Computed values

Crystal  Symmetry  Case  Method  Result
ZrHfGe2S2  P4mm, No. 99  Si replacing Ge, 25% Si-doped  r²SCAN  a-axis length 3.601 Å; unit cell dimension c 8.018 Å; average distance from the dopant site to its 8 nearest neighbors 2.685 Å; relative change in mean atomic volume -1.105 %
ZnSiO3  C2/m  -  GGA-PBEsol  a-axis length 12.20 Å; unit cell dimension b 2.822 Å; unit cell dimension c 5.727 Å
Al2AsSb  R3m, No. 160  -  r²SCAN  a-axis length 4.192 Å; unit cell dimension c 20.60 Å
thallium(I) oxide (Tl2O)  -  N replacing O in a sheet, 1/12 substitution  r²SCAN  a-axis length 3.541 Å; thickness excluding van der Waals radii 3.047 Å; average distance from the dopant site to its 6 nearest neighbors 2.547 Å; change in the in-plane area per atom 0.613 %
manganese(II) metaphosphate (MnP2O6)  P-31m, No. 162  N replacing O, 1/18 substitution  GGA-PBEsol  a-axis length 4.509 Å; unit cell dimension c 4.554 Å; average distance from the dopant site to its 2 nearest neighbors 1.706 Å; relative change in mean atomic volume -2.325 %
CdCuSe2  R3m  Cl substituting for Se (next to 1 Cd and 3 Cu), 12.5% Cl  GGA-PBEsol  a-axis length 4.051 Å; unit cell dimension c 20.14 Å; average distance from the dopant site to its 4 nearest neighbors 2.583 Å; relative change in mean atomic volume 1.254 %
ZnCdTe2  P3m1, No. 156  -  GGA-PBE  a-axis length 4.510 Å; unit cell dimension c 7.455 Å
CSi7  R3, No. 146  Al replacing Si (site 2 of 3), 1/28 substitution  GGA-PBEsol  a-axis length 8.785 Å; unit cell dimension c 5.629 Å; average distance from the impurity site to its closest neighbour 2.029 Å; relative change in mean atomic volume 0.760 %
Zn4CdMgO6  P1, No. 1  Ga replacing Zn (site 4 of 4), 1/8 substitution  GGA-PBEsol  a-axis length 3.284 Å; unit cell dimension b 5.305 Å; unit cell dimension c 8.785 Å; average distance from the dopant site to its 4 nearest neighbors 1.902 Å; relative change in mean atomic volume 0.820 %
Al3As2Sb  P3m1  Se substituting for Sb (site 1 of 2), 25% Se  GGA-PBE  a-axis length 4.172 Å; unit cell dimension c 20.16 Å; average distance from the dopant site to its 4 nearest neighbors 2.505 Å; relative change in mean atomic volume -1.439 %
SrAg2Si2  I4/mmm  As substituting for Si, 1 in 10  GGA-PBE  a-axis length 4.417 Å; unit cell dimension c 10.62 Å; average distance from the impurity site to its closest neighbour 2.418 Å; relative change in mean atomic volume 1.029 %
Ge2Si3C3Sn2  R3m  In substituting for Ge (site 2 of 2), 12.5% In  GGA-PBEsol  a-axis length 3.583 Å; unit cell dimension c 45.38 Å; average distance from the dopant site to its 4 nearest neighbors 2.471 Å; relative change in mean atomic volume 1.008 %
ZnTi  -  film with its surfaces parallel to the (110) planes, thickness: approx. 9 Å  GGA-PBEsol  a-axis length 3.100 Å; unit cell dimension b 4.384 Å; avg. NN distance rNN 2.690 Å; thickness excluding van der Waals radii 7.025 Å
In3AuNi2  Cmmm, No. 65  -  GGA-PBE  a-axis length 5.646 Å; unit cell dimension b 9.192 Å; unit cell dimension c 4.483 Å; crystallographic density Dx 9.404 g/cc; avg. NN distance rNN 2.696 Å; mean bond length at the Au site for 10-fold coordination 2.793 Å
MoWSi4  Cmmm, No. 65  -  r²SCAN  a-axis length 4.537 Å; unit cell dimension b 7.812 Å; unit cell dimension c 4.539 Å; crystallographic density Dx 8.095 g/cc; avg. NN distance rNN 2.588 Å; minimum interatomic distance 2.576 Å
MoCrSi2  P21  -  GGA-PBEsol  a-axis length 4.705 Å; unit cell dimension b 4.717 Å; unit cell dimension c 4.706 Å; crystallographic density Dx 6.492 g/cc; avg. NN distance rNN 2.362 Å; lattice angle β of the conventional cell 90.71 degrees
Ge3Si3SeN7  R3, No. 146  two widely spaced dopants  GGA-PBEsol  a-axis length 9.680 Å; unit cell dimension c 12.01 Å; shortest Se–Se distance 5.936 Å
SrS  -  (001) film, about 12 Å thick  GGA-PBE  a-axis length 4.285 Å; avg. NN distance rNN 2.987 Å; thickness excluding van der Waals radii 9.082 Å
CdNaSb  Pnma, No. 62  Te replacing Sb, 12.5% Te-doped  r²SCAN  a-axis length 7.873 Å; unit cell dimension b 4.731 Å; unit cell dimension c 8.719 Å; average distance from the dopant site to its 9 nearest neighbors 3.242 Å; relative change in mean atomic volume 0.660 %
InGaSe2  -  sheet  GGA-PBEsol  a-axis length 3.863 Å; unit cell dimension b 6.687 Å; avg. NN distance rNN 2.554 Å; thickness excluding van der Waals radii 5.094 Å; mean bond length at the Se site for 3-fold coordination 2.556 Å
Mo2Se3Te  P3m1  In substituting for Mo (next to 3 Se and 3 Te), 1 in 8  r²SCAN+D3(BJ)  a-axis length 3.393 Å; unit cell dimension c 13.34 Å; average distance from the dopant site to its 6 nearest neighbors 2.802 Å; relative change in mean atomic volume 2.596 %
Ga2In3P3As2  Cm, No. 8  -  GGA-PBE  a-axis length 7.200 Å; unit cell dimension b 4.158 Å; unit cell dimension c 17.10 Å
ZnNaP  P4/nmm, No. 129  Cu replacing Zn, +3% biaxial strain in the (001) plane, 1/8 doping  GGA-PBE  a-axis length 4.190 Å; unit cell dimension c 6.777 Å; average distance from the dopant site to its 4 nearest neighbors 2.515 Å; relative change in mean atomic volume -0.212 %
SnGe3  R3m, No. 160  -  GGA-PBE  a-axis length 4.237 Å; unit cell dimension c 20.80 Å; crystallographic density Dx 5.184 g/cc; avg. NN distance rNN 2.548 Å; minimum interatomic distance excluding H atoms 2.495 Å